* CoRhAl (P3m1, #156): r²SCAN magnetic moment 0.78 μB/atom
* MnPt3Se8 (C2/m): OFR2 magnetic moment 0.26 μB/atom
* Pr2ZnSi (P4/mmm): rVV10+U magnetic moment 1.04 μB/atom
* MnRuBr$_6$ (C2/m, #12), -2.4% biaxial strain in the (010) plane, other dimensions held: HSE06 magnetic moment 0.87 μB/atom
* CrS (P6$_3$/mmc, #194): r²SCAN (remark: not the ground state) magnetic moment 1.99 μB/atom
* FeCo$_2$Ni (P4/mmm, #123): vdW-DF-cx magnetic moment 1.59 μB/atom
* Ni2Mo3O8 (P63mc): PBEsol (remark: doubtful: this method may have relaxed the cell to another structure than the given one) magnetic moment 0.30 μB/atom
* TiCoIrCu (P4$_2$22, #93): r2SCAN+rVV10 magnetic moment 0.28 μB/atom
* Co$_4$NiCu$_5$ (P3m1, #156): vdW-DF-C09 magnetic moment 0.67 μB/atom
* Ag$_2$CoSiTe$_4$ (I-42m, #121), +2.4% biaxial strain in the (001) plane: HSE06 magnetic moment 0.37 μB/atom
* Co$_2$Pd$_2$Cu$_3$ (Imm2, #44), +2% uniaxial strain along [100], other dimensions held: PBEsol magnetic moment 0.58 μB/atom
* PtPdNiGa (Pmmm, #47): HSE06 magnetic moment 0.23 μB/atom
* Cr$_2$AgSe$_4$ (Fd-3m, #227), spins tetrahedral: HSE06 magnetic moment 0.00 μB/atom
* CoCrS$_2$Br$_2$, freestanding sheet, +1% uniaxial strain along a shortest lattice vector: HSE06 magnetic moment 0.50 μB/atom
* CoNi$_4$Fe$_3$ (I4/mmm, #139), on the lattice of CoPt4Fe3: v2-sregTM (remark: doubtful: the cells may be in different spin or electronic states, so their differences needn't come from the stated change) magnetic moment 1.43 μB/atom
* Co$_3$Pt$_2$Al$_3$ (R-3m, #166): PBEsol magnetic moment 0.54 μB/atom
* CrAu$_3$ (Pm-3m, #221), +1% biaxial strain in the (001) plane: LDA magnetic moment 1.10 μB/atom
* pyrochlore Lu$_2$V$_2$O$_7$: LAK magnetic moment 0.18 μB/atom [lab value: saturation moment per atom 0.169 μB (pyrochlore, 4.2 K)]
* Rh$_3$Ni$_7$ (C2/m, #12), -2% biaxial strain in the (100) plane: PBEsol (remark: doubtful) magnetic moment 0.54 μB/atom
* LaMnSbO$_6$ (P312, #149), -2% biaxial strain in the (0001) plane: r2SCAN+rVV10 magnetic moment 0.33 μB/atom
* CsRbNiCl$_5$ (Imm2, #44): WC magnetic moment 0.12 μB/atom
* CsCoO2 (Fd-3m): r²SCAN magnetic moment 1.00 μB/atom
* OsAlO$_4$ (P2$_1$/c, #14): BEEF-vdW magnetic moment 0.13 μB/atom
* MnCo$_4$Ge$_6$ (I-42m, #121): HSE06 magnetic moment 0.50 μB/atom
* FePt$_4$PdSb (P4/mmm, #123): r²SCAN magnetic moment 0.00 μB/atom
* O3-CoO$_2$: r2SCAN+D3(BJ) magnetic moment 0.33 μB/atom
* CoNi$_3$Al$_2$ (P4mm, #99): PBEsol magnetic moment 0.10 μB/atom
* Ru$_3$Co$_2$Rh$_3$ (Pmm2, #25), at 7.5 GPa: BEEF-vdW magnetic moment 0.39 μB/atom
* K2MnCl4Br2 (I4/mmm), +1.2% uniaxial strain along [001]: LDA magnetic moment 0.33 μB/atom
* Pd$_{12}$CoSn$_3$ (P4/mmm, #123): PBEsol magnetic moment 0.21 μB/atom
* NpSn$_3$ (P4/mmm, #123), +1.5% biaxial strain in the (100) plane: HISS magnetic moment 0.00 μB/atom
* Fe$_5$CoNi$_6$ (Immm, #71): r²SCAN magnetic moment 1.69 μB/atom